DFT results

Ca3VSe4 (Pm-3m) by LDA+U -> magnetic moment per atom 0.00 μB per atom
tetragonal OsCrO6 (P4/mbm, no. 127) by WC -> DOS within ~0.4 eV of E_F 0.429 states/eV per atom
hexagonal LaH3O3 by GGA-PBE -> m_h* (harmonic average over directions) 1.069 m₀
monoclinic TaScO4 (P2_1, no. 4), under biaxial strain of +4.5% in the (100) plane by DFT-LDA -> m_h* (harmonic average over directions) 1.022 m₀, E_strain 51.70 meV/atom, average in-plane stress (tensile positive) 16.15 GPa
Rb2Pb2H5Br (P4/mmm) by PBE+D3 -> calculated electronic band gap 0.00 eV
monoclinic ZrTi2HfN4 (P2/m, no. 10) by GGA-PBE -> enthalpy of formation -1.68 eV/atom
SnSe2, sheet by GGA-PBE (remark: without LO-TO splitting) -> highest phonon wavenumber at q = 0 (without LO–TO splitting) 253 cm^-1
cubic Zr2Sc2O7 (Fd-3m, no. 227) by SevenNet-0 (machine-learned potential) -> V/N 12.5 Å³ per atom